Computed values

TASK predicts that N on O's site with added H near the interface of amorphous HfO2 on amorphous InGa3Zn2O8 (2.3 Å into the amorphous InGa3Zn2O8 from interface 1) (remark: one site in one model; the glass itself may hold the carrier; the passivant doesn't stay bonded at the defect; includes a wider rearrangement of the stack; its depth differs with its charge; the same calculation in HSE06 missed its lab check) has a +6/+5 CTL referenced to the VBM of amorphous InGa3Zn2O8 of 0.07 eV. r2SCAN predicts that interstitial In atom in the vicinity of the a-Al2O3/a-InGa3Zn2O8 interface (5.7 Å into the amorphous InGa3Zn2O8 from interface 2, bonded to 6 O at charge +3, bonded to 1 In + 3 O at charge +1) (remark: one site in one model; one charge is only metastable; the glass itself may hold the carrier; not converged with the cell's size; the same calculation in HSE06 missed its lab check) has a +3/+1 CTL referenced to the VBM of amorphous InGa3Zn2O8 of 2.13 eV.